Simulation summary

| crystal | symmetry | system | functional | remark | result |
|---|---|---|---|---|---|
| Ba2Sn3S8 | C2/m | Br substituting for S (site 2 of 3), 1 in 16 | LDA | doubtful: it includes the strain energy of another functional's geometry | substitution energy E_sub -0.5 eV |
| rhombohedral TlAcSe2(10-10) surface | R-3m | 13.0 Å slab | GGA-PBEsol | - | calculated electronic band gap 1.3 eV |
| tetragonal Rh5FeTi2B2 | P4/mbm | Pd(Rh) (14-fold site), 1 out of 20 | GGA-PBEsol | - | substitution energy E_sub 0.6 eV |
| triclinic Ga3InPAs3(010) surface | P1 | 4.0 Å slab | PET-OMat-S (machine-learned potential) | - | γ_surf 0.4 J m⁻² |
| hexagonal Ga3ZnSc3Ge2 | P-62m | - | GGA-PBEsol | - | calculated electronic band gap 0.0 eV |
| CoNi2Cu3Al6 | Cmmm | Cd substituting for Al (8-fold site), 4.17% Cd | AM05 | doubtful: the smearing may have much effect on the result | total spin moment ms of the cell 0.003 μ_B; maximum site-projected spin moment 0.001 μ_B |
| orthorhombic Ga4TeSe3 | Pmn2_1 | neutral V(Te), 32-atom supercell | MN12-SX | - | calculated width of the largest electronic gap close to EF 0.678 eV; calculated HOMO-LUMO energy gap ΔEHL 0.678 eV |
| tetragonal Y3Si2 | P4/mbm | - | HSEsol | - | bulk modulus K 84 GPa |
| monoclinic Ni8Fe4Y | C2/m | neutral Fe(Ni) (14-fold site), 26-atom cell, μi = μi(pure element) | HSE | doubtful: it includes the strain energy of another functional's geometry | E_f 0.2 eV |
| triclinic IrBa8O2 | P-1 | - | r²SCAN+SOC | - | DOS within ~0.4 eV of EF 0.843 states/eV per atom |
| SnGe2SeTe2 | Cm | (010) surface, 4.2 Å film | LDA | - | conduction band minimum below the vacuum level 4.1 eV |
| tetragonal Co2Mo2W | I4mm | - | EAM (force field) | - | elastic tensor component C44 98.18 GPa; ν_VRH 0.312; longitudinal sound velocity vl (polycrystalline) 5.344 km/s; transverse wave speed cT in a polycrystalline solid 2.792 km/s; Debye temperature from elastic constants 384.0 K |
| tetragonal GaCu2BaS4(100) surface | I-42m | 12.7 Å slab | GGA-PBEsol | - | DOS within ~0.2 eV of EF 0.749 states/eV per atom |
| orthorhombic TiZrSi4(100) surface | Pmma | 3.6 Å slab | HSE | - | calculated electronic band gap 0.0 eV |
| tetragonal AlW4Ta5 | P4/mmm | - | PET-OMat-S (machine-learned potential) | - | volume 17 Å^3/atom |
| trigonal Sn3NbS8 | P3m1 | Br(S) (site 3 of 8), 1 out of 24 | r²SCAN+SOC | - | DOS within ~0.4 eV of EF 0.278 states/eV per atom |
| CaCo2Si2 | - | (100) film, about 10 Å thick, with Zn for the outermost Co | HSE | - | calculated electronic band gap 0.0 eV |
| monoclinic Ga2InBAs4(010) surface | Cm | 9.8 Å slab | HSE03 | - | conduction band minimum below the vacuum level 4.1 eV |
| orthorhombic Ag2TeS2Se | Cmc2_1 | - | MS1 | - | directionally averaged hole effective mass (harmonic mean) 1.019 m₀ |
| hexagonal AuEuAs(11-20) surface | P6_3/mmc | 6.6 Å slab | SevenNet-l3i5 (machine-learned potential) | - | γ_surf 0.6 J m⁻² |
| hexagonal Ti4GeN3 | P6_3/mmc | - | HSE | - | DOS within ~0.4 eV of EF 0.363 states/eV per atom |
| CsNa2H2F | Immm | (010) surface, 4.6 Å film | HSE | - | height difference between the highest and lowest nuclei in the film 2.568 Å; shortest nearest-neighbor distance 2.171 Å |
| trigonal Cs3ClBr2(10-10) surface | P-3m1 | 17.4 Å slab | LDA | doubtful: it includes the strain energy of another functional's geometry | γ_surf 0.3 J m⁻² |
| Co2GaAl | - | (110) film, about 8 Å thick | SG4 | - | DOS within ~0.2 eV of EF 0.779 states/eV per atom |
| rhombohedral Fe2LaSi(11-20) surface | R3m | 5.9 Å slab | GGA-PBEsol | - | mean NN distance 2.455 Å; height difference between the highest and lowest nuclei in the film 3.945 Å; shortest nearest-neighbor distance 2.248 Å |
| Sc2YSb3 | - | thin film exposing the (100) face, approx. thickness: 8 Å, orientation: {110} (parent cubic basis), substitution: Lu for outermost Y | HSE | - | DOS within ~0.2 eV of EF 0.120 states/eV per atom |
| orthorhombic Fe4CaSr3O12 | Amm2 | neutral V(Sr) (site 1 of 3), 40-atom cell, μi = μi(pure element) | r²SCAN+rVV10 | doubtful: it includes the strain energy of another functional's geometry | E_f 9.2 eV |
| CsRbIrClBr5 | Imm2 | - | r²SCAN | - | calculated electronic band gap 0.0 eV |
| triclinic Ge15C | P1 | neutral V(Ge) (site 3 of 15), 32-atom supercell | HISS | - | DOS within ~0.4 eV of EF 0.124 states/eV per atom |
| trigonal KCsSeF6 | P312 | neutral Se(i), 27-atom cell, μi = μi(pure element) | GGA-PBEsol | - | E_f 3.1 eV |
| TiTaMo4 | Cmmm | neutral Ti vacancy, 36-atom cell | r²SCAN | - | average outward displacement of the defect's nearest neighbors -0.031 Å; largest displacement magnitude among host-lattice atoms 0.044 Å |
| trigonal NbTa4VC6 | P3m1 | neutral v(Nb), 48-atom cell, μi = μi(pure element) | r²SCAN | - | E_f 4.1 eV |